formula; case; functional; remark; Fermi contact term a_iso for ⁶⁷Zn [MHz]; smallest-magnitude principal value of the ⁶⁷Zn hyperfine tensor [MHz]; principal ⁶⁷Zn HFCC (middle in magnitude) [MHz]; ⁶⁷Zn hyperfine principal value (largest in magnitude) [MHz]
amorphous indium gallium zinc oxide with an atomic ratio of In:Ga:Zn = 1:3:6; "Zn atom (neighbours O at 1.90, 1.92, 1.94 and 2.02 Å; nearest metal Zn at 3.04 Å; 2.38 Å from the defect) at an O vacancy (charge +1; the missing O was bonded to 1 Ga and 3 Zn; nearest metals Zn at 1.8 Å, Ga at 1.8 Å, Zn at 2.4 Å, Zn at 2.7 Å and Zn at 3.3 Å)"; HSE06 on r2SCAN geometries; "not checked against measurements; a learned potential made the glass; the isotropic part lacks core polarization; this form is never the stable one in HSE06"; -6.2; -4.7; -6.3; -7.6
a-Ga-Zn-O (cation ratio Ga:Zn = 1:2); "Zn atom (neighbours O at 1.94, 1.98, 2.06 and 2.17 Å; nearest metal Zn at 2.72 Å; 5.45 Å from the defect) at an O vacancy holding one H (charge 0; as H on metal; the missing O was bonded to 1 Ga and 3 Zn; nearest metals Zn at 1.7 Å, Zn at 1.9 Å, Zn at 2.3 Å, Ga at 2.7 Å and Zn at 3.3 Å)"; HSE06 on r2SCAN geometries; "not checked against measurements; a learned potential made the glass; the isotropic part lacks core polarization; this form is never the stable one in HSE06"; 19.7; 18.8; 18.9; 21.3
amorphous InGaZnO4 (cooled at 3 K/ps); "Zn atom (neighbours O at 1.86, 1.91 and 2.00 Å; nearest metal Ga at 2.82 Å; 1.96 Å from the defect) at an O vacancy (charge +1; the missing O was bonded to 2 In, 1 Ga and 1 Zn; nearest metals Ga at 1.5 Å, Zn at 2.0 Å, In at 2.1 Å, In at 2.6 Å and Zn at 3.3 Å)"; HSE06 on r2SCAN geometries; "not checked against measurements; a learned potential made the glass; the isotropic part lacks core polarization; this form is never the stable one in HSE06"; 101; 91.0; 94.0; 118
amorphous In-Zn oxide (In:Zn = 1:5); "Zn atom (neighbours O at 1.91, 1.92 and 1.95 Å; nearest metal Zn at 2.69 Å; 2.02 Å from the defect) at an O vacancy (charge +1; the missing O was bonded to 1 In and 4 Zn; nearest metals Zn at 2.0 Å, Zn at 2.0 Å, Zn at 2.0 Å, In at 2.5 Å and Zn at 2.7 Å)"; r2SCAN; "not checked against measurements; a learned potential made the glass; it may ionize in a larger cell; the isotropic part lacks core polarization; this form is never the stable one in HSE06"; 108; 100; 101; 122